Calculated properties

NiCu3Ru5 [Imm2] was studied in DFT-LDA, where its density of states within about 0.2 eV of the Fermi level equals 0.958 states/eV per atom.